Calculated properties

MoW₃S₇Te, ultrathin sheet / GFN1-xTB (tight binding) / hole effective mass (harmonic mean over directions): 1.461 m_0
magnesium metasilicate in R32, No. 155, uniaxial [1-100] strain of -1.2% / PBEsol+D3 / electron effective mass: 0.37 m_0
ordered In₀.₅Ga₁.₅O₃ in R3, No. 146 / SevenNet-l3i5 (machine-learned potential) / average volume per atom: 10.8 Å3/atom
ScGa₃O₆ in R3, No. 146, ordered R3 structure with 39% unlike-atom pairs / MACE-MPA-0+D3(BJ) (machine-learned potential) / energy relative to the R3 ordering with 50% unlike pairs: 0.866 meV/atom
trigonal dititanium carbide in R-3m, No. 166 / PET-OMat-S (machine-learned potential) / average volume per atom: 13.3 Å3/atom
paraelectric lithium metaniobate, uniaxial [1-100] strain of +2% / PBEsol (remark: doubtful) / hole effective mass (harmonic mean over directions): 1.813 m_0
tungsten(IV) telluride, ultrathin sheet, under an in-plane biaxial strain of +0.8% / LAK / total energy per atom referenced to zero strain: 1.526 meV/atom / avg. in-plane σ_2D (tension > 0): 0.834 N/m
Mn₂K₂RbF₇ in I4/mmm, No. 139, +0.5% isotropic strain within the (001) plane / MACE-MPA-0 (machine-learned potential) (remark: not the ground state) / average volume per atom: 17.2 Å3/atom